First-principles data

## CuIn3O6 (Ia-3)
r²SCAN results
heat of formation: -1.47 eV atom⁻¹

## orthorhombic LaMgTiN3 (Cmcm)
r²SCAN results
heat of formation: -1.19 eV atom⁻¹

## rhombohedral Ca7Ru2O12 (R32)
r²SCAN results
heat of formation: -2.60 eV atom⁻¹

## tetragonal Li6TiSi (P4/nmm)
r²SCAN results
heat of formation: -0.13 eV atom⁻¹